First-principles data

Na₂HgSnCl₆ (sodium mercury tin chloride) (R3) was studied in PET-MAD-S 1.6 (machine-learned potential), where its lowest optical phonon at the zone centre (negative if imaginary) equals 43.01 cm⁻¹.

Within GAM, Sc₂Se₂Te (Immm) is found to have a lowest optical phonon at the zone centre (negative if imaginary) of 47.24 cm⁻¹.